Calculations on LiBi4Nb3O14 (space group C2/c) (+4.5% shear strain between [001] and [010]) with DFT (LDA) yield a conduction-band effective mass of 1.21 m_0.
Calculations on BeNa2F4 (space group I-42m) with PBEsol+D3(BJ) yield a conduction-band effective mass of 0.61 m_0.
With DFT-r2SCAN, we obtain for KYbO2 (potassium ytterbium oxide) (space group R-3m) (on the lattice of RbYbO2) a conduction-band effective mass of 0.44 m_0.
With rSCAN, we obtain for Ge3SeTe2 (space group P3m1) a conduction-band effective mass of 0.23 m_0.
With DFT-PBEsol, we obtain for a two-dimensional (2D) nanosheet of Ge2Bi2S5 a conduction-band effective mass of 0.15 m_0.
With r2SCAN+D3(BJ), we obtain for β-KrF2 (at 1 GPa) (remark: doubtful) a conduction-band effective mass of 1.00 m_0.
With DFT-r2SCAN, we obtain for Rb2Zn3Cd5P2As4 (space group Fmm2) a conduction-band effective mass of 0.26 m_0.
With r2SCAN+D4, we obtain for Ag3CuS2 (space group I41/a) (+1.6% biaxial strain in the (001) plane) a conduction-band effective mass of 0.44 m_0.
Calculations on Li3SbS3 (space group R-3) (-1% biaxial strain in the (0001) plane) with DFT-r2SCAN yield a conduction-band effective mass of 0.80 m_0.
Calculations on SnReF6 (tin rhenium fluoride) (space group R-3) with DFT-r2SCAN yield a conduction-band effective mass of 2.04 m_0.
Calculations on CdZrN2 (cadmium zirconium nitride) (space group I41/amd) with mBEEF yield a conduction-band effective mass of 0.22 m_0.
Calculations on Pb5Cd2Se2Te5 (space group R3m) with DFT-r2SCAN yield a conduction-band effective mass of 0.16 m_0.
Calculations on ZrPt2Se6 (zirconium platinum selenide) (space group C2/m) (-1.2% biaxial strain in the (001) plane) with HSE06+D3 (remark: doubtful) yield a conduction-band effective mass of 0.54 m_0.
Calculations on CsF (cesium fluoride) (space group Fm-3m) (on the lattice of TlF) with SCAN yield a conduction-band effective mass of 0.50 m_0.
With r2SCAN+D3(BJ), we obtain for alpha-CF4 (space group C2/c) (at 1.5 GPa) a conduction-band effective mass of 0.65 m_0.
Calculations on C8H8BrNO2 (space group P21) with HSE06+D3(BJ) yield a conduction-band effective mass of 3.92 m_0.